{"compound": "SiSn", "space_group": "Pmm2", "system": "(100) surface, 10.7 Å film, hydrogen-capped", "method": "LDA", "ionization energy [eV]": 4.50}
{"compound": "ordered SnS₁.₄Se₀.₆", "space_group": "Cm, #8", "system": "2D sheet, 1L", "method": "vdW-DF-cx", "ionization energy [eV]": 6.22}
{"compound": "ordered In₀.₅Ga₀.₅Te", "space_group": "P6₃mc, #186", "system": "2D sheet, 2-layer stack", "method": "r²SCAN+D3(BJ)-ATM", "remark": "doubtful", "ionization energy [eV]": 5.10}
{"compound": "cesium bismuth fluoride (CsBiF₆)", "system": "slab model of the (11-20) surface, about 8 Å thick, with bromine in place of the outermost fluorine", "method": "HSE06@PBE", "ionization energy [eV]": 8.66}
{"compound": "B₃NP₂(100)", "space_group": "Imm2, #44", "system": "6.0 Å thick layer", "method": "vdW-DF-cx", "ionization energy [eV]": 5.62}
{"compound": "CrOCl", "space_group": "Pmmn", "system": "sheet, 2 layers", "method": "LDA+U", "ionization energy [eV]": 6.84}
{"compound": "BiSbSe₃", "space_group": "R3m, #160", "system": "2D sheet, 3-layer stack", "method": "r²SCAN+D3(BJ)", "remark": "doubtful", "ionization energy [eV]": 5.33}
{"compound": "scandium yttrium nitride (ScYN₂)", "system": "slab model of the (11-20) surface, about 8 Å thick, with bismuth in place of the outermost scandium", "method": "PBEsol", "ionization energy [eV]": 3.17}